Simulation summary

As2 Ge1 Zn1 (space group #160); r²SCAN+D3(BJ) (remark: doubtful: it includes the strain energy of another functional's geometry); energy relative to the I-42d phase 72.98 meV per atom
Cu1 Ga1 S2 (space group #160); PW91 (remark: doubtful: it includes the strain energy of another functional's geometry); energy relative to the I-42d phase 176.5 meV per atom
Cu1 In1 S2 (space group #156); PET-MAD-S 1.6+D3(BJ) (machine-learned potential); energy relative to the I-42d phase 78.70 meV per atom
Na1 S2 (space group #194); vdW-DF-C09 (remark: doubtful: it includes the strain energy of another functional's geometry); energy relative to the I-42d phase 753.0 meV per atom
Cu1 Ga1 Se2 (space group #141); r²SCAN (remark: doubtful: it includes the strain energy of another functional's geometry); energy relative to the I-42d phase 257.9 meV per atom
spinel MgIn2Se4; PBE+D3(BJ); energy relative to the I-42d phase -23.12 meV per atom
4H-SnS2; MACE-MPA-0+D3(BJ) (machine-learned potential); energy relative to the I-42d phase -125.2 meV per atom
AgGaO2 (space group R3m); GGA-PBEsol; energy relative to the I-42d phase -32.32 meV per atom
Ge1 S2 (space group #137); r²SCAN+D3(BJ) (remark: doubtful: it includes the strain energy of another functional's geometry); energy relative to the I-42d phase 26.40 meV per atom
As2 Cd1 Sn1 (space group #166); GGA-PBE (remark: doubtful: it includes the strain energy of another functional's geometry); energy relative to the I-42d phase 141.8 meV per atom
Ag1 F2 Li1 (space group #166); PBE+D3(BJ) (remark: doubtful: it includes the strain energy of another functional's geometry); energy relative to the I-42d phase -50.74 meV per atom
S2 Si1 (space group #194); LDA (VWN) (remark: doubtful: it includes the strain energy of another functional's geometry); energy relative to the I-42d phase 453.9 meV per atom